Simulation summary

With r2SCAN+U, we obtain for Li3VCl6 (C2) an electron effective mass of 12.00 electron masses.
Calculations on Cs2Ag2NpTe4 (C2/m) with r2SCAN+rVV10 yield an electron effective mass of 3.70 electron masses.